Simulation summary

1. C₈H₉Cl₂NO₄ [P-1, triclinic]: r2SCAN+rVV10 elastic modulus c44 6.3 GPa, elastic modulus c55 16.6 GPa, elastic modulus c66 9.9 GPa, elastic modulus c14 -0.5 GPa, elastic modulus c15 0.1 GPa, elastic modulus c16 11.3 GPa
2. ordered Ge₀.₅Si₀.₅S₂ [I-4, tetragonal]: r²SCAN elastic modulus c11 51.9 GPa, elastic modulus c12 -1.5 GPa, elastic modulus c13 26.7 GPa, elastic modulus c33 49.5 GPa, elastic modulus c44 31.9 GPa, elastic modulus c66 14.8 GPa
3. Ag₃NbS₄ [P-43m, cubic]: r2SCAN+rVV10 elastic modulus c11 59.3 GPa, elastic modulus c12 10.5 GPa, elastic modulus c44 6.5 GPa
4. Cs₂CuVS₄ [Fddd, orthorhombic]: r2SCAN+rVV10 elastic modulus c44 2.2 GPa, elastic modulus c55 1.8 GPa, elastic modulus c66 22.0 GPa
5. ScCu2Ag [Fm-3m]: r²SCAN elastic modulus c11 120 GPa, elastic modulus c12 109 GPa, elastic modulus c44 62.3 GPa
6. otavite (CdCO₃): r²SCAN elastic modulus c11 193 GPa, elastic modulus c12 100 GPa, elastic modulus c13 81.2 GPa, elastic modulus c33 107 GPa, elastic modulus c44 36.1 GPa, elastic modulus c14 15.4 GPa
7. In2Te5 [I4/m]: r2SCAN+rVV10 elastic modulus c16 -5.4 GPa
8. TiNi₃Zn₂ [P4/mmm, tetragonal]: r²SCAN elastic modulus c11 221 GPa, elastic modulus c12 125 GPa, elastic modulus c13 157 GPa, elastic modulus c33 204 GPa, elastic modulus c44 109 GPa, elastic modulus c66 74.3 GPa
9. HfRhAu2 [P4/nmm]: r²SCAN elastic modulus c11 231 GPa, elastic modulus c12 141 GPa, elastic modulus c13 158 GPa, elastic modulus c33 225 GPa, elastic modulus c44 81.8 GPa, elastic modulus c66 73.0 GPa
10. Ba₃Te₂ [R-3m, rhombohedral]: r2SCAN+rVV10 elastic modulus c11 34.6 GPa, elastic modulus c12 10.9 GPa, elastic modulus c13 14.3 GPa, elastic modulus c33 38.8 GPa, elastic modulus c44 8.4 GPa, elastic modulus c14 -3.4 GPa
11. Rh₂PdPt₆ [C2/m, monoclinic]: r²SCAN elastic modulus c44 71.3 GPa, elastic modulus c55 146 GPa, elastic modulus c66 52.2 GPa, elastic modulus c15 -12.9 GPa, elastic modulus c25 -37.2 GPa, elastic modulus c35 -18.2 GPa
12. Mg3Pd2CuIn3 [P-62m]: r²SCAN elastic modulus c11 141 GPa, elastic modulus c12 67.0 GPa, elastic modulus c13 63.0 GPa, elastic modulus c33 96.3 GPa, elastic modulus c44 39.6 GPa
13. La₃Co₂Al₃ [C2/m, monoclinic]: r²SCAN elastic modulus c46 -3.8 GPa
14. K3VO3S [P21/m]: r²SCAN elastic modulus c46 -1.8 GPa
15. C14H18Br2N2Pd [P-1]: r2SCAN+rVV10 elastic modulus c11 12.2 GPa, elastic modulus c12 10.4 GPa, elastic modulus c13 8.6 GPa, elastic modulus c22 25.9 GPa, elastic modulus c23 11.7 GPa, elastic modulus c33 21.5 GPa
16. Hf₃RuCu₂ [P4/mmm, tetragonal]: r²SCAN elastic modulus c11 255 GPa, elastic modulus c12 118 GPa, elastic modulus c13 116 GPa, elastic modulus c33 221 GPa, elastic modulus c44 62.9 GPa, elastic modulus c66 67.7 GPa
17. C₈H₁₉AlCl₂N₂ [P2₁, monoclinic]: r2SCAN+rVV10 elastic modulus c46 0.5 GPa
18. MgMnV(PO₄)₂F₂ [P1, triclinic]: r2SCAN+U elastic modulus c24 -16.3 GPa, elastic modulus c25 -4.4 GPa, elastic modulus c26 -13.0 GPa, elastic modulus c34 -1.6 GPa, elastic modulus c35 -4.3 GPa, elastic modulus c36 5.2 GPa
19. La₄CoAg₂ [C2/m, monoclinic]: r²SCAN elastic modulus c11 44.0 GPa, elastic modulus c12 41.6 GPa, elastic modulus c13 24.4 GPa, elastic modulus c22 60.4 GPa, elastic modulus c23 38.8 GPa, elastic modulus c33 57.5 GPa
20. HfZrGe2As2 [P4mm]: r²SCAN elastic modulus c11 228 GPa, elastic modulus c12 70.8 GPa, elastic modulus c13 61.5 GPa, elastic modulus c33 234 GPa, elastic modulus c44 45.2 GPa, elastic modulus c66 120 GPa
21. half-Heusler MgAgSb: r2SCAN+rVV10 elastic modulus c11 81.4 GPa, elastic modulus c12 62.3 GPa, elastic modulus c44 37.1 GPa
22. TlCuZrSe₂S [Cmcm, orthorhombic]: r²SCAN elastic modulus c44 19.9 GPa, elastic modulus c55 31.3 GPa, elastic modulus c66 20.6 GPa
23. Y₄ZnInAl₂ [R-3m, rhombohedral]: r²SCAN elastic modulus c11 134 GPa, elastic modulus c12 40.0 GPa, elastic modulus c13 21.1 GPa, elastic modulus c33 151 GPa, elastic modulus c44 33.7 GPa, elastic modulus c14 -22.6 GPa
24. Ca2BiO2(AsO4) [Cmc21]: r²SCAN elastic modulus c44 35.8 GPa, elastic modulus c55 36.0 GPa, elastic modulus c66 14.6 GPa
25. CaPt₂Sb₂ [P2₁/m, monoclinic]: r²SCAN elastic modulus c11 135 GPa, elastic modulus c12 75.3 GPa, elastic modulus c13 95.7 GPa, elastic modulus c22 122 GPa, elastic modulus c23 82.8 GPa, elastic modulus c33 126 GPa
26. Ba₂Rh₆SnAs [R-3, rhombohedral]: r²SCAN elastic modulus c11 184 GPa, elastic modulus c12 89.3 GPa, elastic modulus c13 76.2 GPa, elastic modulus c33 169 GPa, elastic modulus c44 16.8 GPa, elastic modulus c14 -1.1 GPa
27. ZrTa₃Co₂ [Fmm2, orthorhombic]: r²SCAN elastic modulus c11 325 GPa, elastic modulus c12 126 GPa, elastic modulus c13 140 GPa, elastic modulus c22 287 GPa, elastic modulus c23 205 GPa, elastic modulus c33 288 GPa
28. ScHf₅Zn₆ [Immm, orthorhombic]: r²SCAN elastic modulus c11 212 GPa, elastic modulus c12 102 GPa, elastic modulus c13 39.7 GPa, elastic modulus c22 149 GPa, elastic modulus c23 101 GPa, elastic modulus c33 210 GPa
29. C₂₈H₂₈Br₂Cd₂N₄O₁₀ [P-1, triclinic]: r2SCAN+rVV10 elastic modulus c11 23.9 GPa, elastic modulus c12 14.1 GPa, elastic modulus c13 12.2 GPa, elastic modulus c22 41.0 GPa, elastic modulus c23 8.6 GPa, elastic modulus c33 14.4 GPa
30. CoNi₃Si₄ [Pm, monoclinic]: r²SCAN elastic modulus c11 321 GPa, elastic modulus c12 190 GPa, elastic modulus c13 96.6 GPa, elastic modulus c22 223 GPa, elastic modulus c23 156 GPa, elastic modulus c33 287 GPa
31. HoNiIn [P-62m, hexagonal]: r²SCAN elastic modulus c11 130 GPa, elastic modulus c12 78.1 GPa, elastic modulus c13 86.4 GPa, elastic modulus c33 108 GPa, elastic modulus c44 56.7 GPa
32. C₁₀H₁₁N₃O [Cc, monoclinic]: r2SCAN+rVV10 elastic modulus c44 9.5 GPa, elastic modulus c55 5.4 GPa, elastic modulus c66 9.2 GPa, elastic modulus c15 3.1 GPa, elastic modulus c25 4.9 GPa, elastic modulus c35 6.5 GPa